Simulation summary

[PET-MAD-S 1.6 (machine-learned potential)] PtLa2 in Pnma: lowest ω_opt(Γ) (< 0 if imaginary) = 37.11 cm⁻¹
[MACE-MPA-0 (machine-learned potential)] Rb2CdGeTe4 in I-42m: lowest ω_opt(Γ) (< 0 if imaginary) = 22.28 cm⁻¹
[PET-MAD-S 1.6 (machine-learned potential)] Zn2HgMgTe4 in Amm2: lowest ω_opt(Γ) (< 0 if imaginary) = 28.95 cm⁻¹
[r2SCAN] α-ThSi2-type lanthanum disilicide: lowest ω_opt(Γ) (< 0 if imaginary) = 106.5 cm⁻¹
[PET-OMAD-S (machine-learned potential)] Sr4GeSeBr2 in P2/m: lowest ω_opt(Γ) (< 0 if imaginary) = 51.41 cm⁻¹
[MACE-MPA-0 (machine-learned potential)] Al3BAs3Sb in Amm2: lowest ω_opt(Γ) (< 0 if imaginary) = 64.13 cm⁻¹
[r2SCAN] AuNa5As2 in R-3m: lowest ω_opt(Γ) (< 0 if imaginary) = 57.83 cm⁻¹
[PET-OMat-S+D3(BJ) (machine-learned potential)] C10H8Br2Fe in P21, at 2 GPa: lowest ω_opt(Γ) (< 0 if imaginary) = 39.37 cm⁻¹
[PBEsol] VScSb in I4/mmm: lowest ω_opt(Γ) (< 0 if imaginary) = 90.96 cm⁻¹
[PET-MAD-S 1.6 (machine-learned potential)] Cu2BeSiTeSe3 in P1: lowest ω_opt(Γ) (< 0 if imaginary) = 59.88 cm⁻¹
[PBEsol] Cd2Cu3AsO6 in C2/m: lowest ω_opt(Γ) (< 0 if imaginary) = 10.57 cm⁻¹
[r2SCAN] Zn3CdSe2Te2 in Pmm2: lowest ω_opt(Γ) (< 0 if imaginary) = 39.85 cm⁻¹
[PBEsol] ZrTi3O in Pm-3m: lowest ω_opt(Γ) (< 0 if imaginary) = 194.6 cm⁻¹
[PET-OMat-S (machine-learned potential)] AlCu2Sc2 in Immm: lowest ω_opt(Γ) (< 0 if imaginary) = 121.6 cm⁻¹
[PET-OMat-S (machine-learned potential)] GaCd5Mn2 in Pbam: lowest ω_opt(Γ) (< 0 if imaginary) = 32.02 cm⁻¹
[PBEsol] MnPtCo2 in Pmmm (remark: not the ground state): lowest ω_opt(Γ) (< 0 if imaginary) = 131.8 cm⁻¹